When BaSrIn (I4mm, no. 107) is calculated with DFT (r2SCAN), the ΔH_f is -0.40 eV/atom. We ran DFT (r2SCAN) on Sc6AsP5 (C2/m, no. 12) and found that its Sc 3d projected DOS at the Fermi level (states/eV per Sc atom) is 0.12, its As 4s projected DOS at the Fermi level (states/eV per As atom) is 0.00, its As 4p projected DOS at the Fermi level (states/eV per As atom) is 0.094 and its P 3p projected DOS at the Fermi level (states/eV per P atom) is 0.077. When Cs4B9Se9 (P-1) is calculated with r2SCAN + SOC, the hole-band spin splitting is 0.00 meV, the valence-band spin-splitting coefficient α is 0.00 eV Å, the CB spin splitting is 0.00 meV and the CB spin-splitting coefficient α is 0.00 eV Å. We ran r2SCAN+U on CuP2TeO8 (P21/m) and found that its atomic volume is 12.6 Å³ per atom. When Ta2Fe3Al (P6_3/mmc, no. 194) is calculated with DFT (r2SCAN), the CIE L* is 80, the CIE a* is 3, the yellowness (b*) is 1 and the C* is 3. When Pd3CdH (Pm-3m) is calculated with DFT (r2SCAN), the atomic volume is 13.2 Å³ per atom. We ran DFT (r2SCAN) on TaFe2Pt (I-4m2, no. 119) and found that its number of electrons in occupied 5d states per Ta atom is 4.1, its band center ε_5d − E_F of occupied Ta states is -3.11 eV, its number of electrons in occupied 3d states per Fe atom is 6.7, its band center ε_3d − E_F of occupied Fe states is -2.63 eV, its number of electrons in occupied 5d states per Pt atom is 8.9 and its band center ε_5d − E_F of occupied Pt states is -4.43 eV. When Ga2Sn2S5 (Pna2_1, no. 33) is calculated with DFT (r2SCAN), the m_h* (∥ c) is 0.30 mₑ, the effective hole mass parallel to a is 1.8 mₑ and the m_h* along b is 2.6 mₑ. When YSn (Cmcm, no. 63) is calculated with DFT (r2SCAN), the shear modulus G is 40.0 GPa, the E-modulus is 100 GPa, the negative ratio of transverse to axial strain is 0.25, the volumetric mass density is 6.23 g/cc, the bulk modulus is 68.2 GPa and the A_U is 0.42. We ran DFT (r2SCAN) on La5Ir2AuIn2 (P4/mbm, no. 127) and found that its CIE L* is 76, its CIE a* is 2, its yellowness (b*) is 3 and its C* is 4. We ran r2SCAN+rVV10 on AgGa4Te7 (Pmn21) and found that its ΔH_f is -0.24 eV/atom. When Ca2Mg3Ga2 (C2/m, no. 12) is calculated with DFT (r2SCAN), the average Bader volume per Ca atom is 16.3 Å³, the average Bader volume per Mg atom is 14.7 Å³ and the average Bader volume per Ga atom is 47.3 Å³.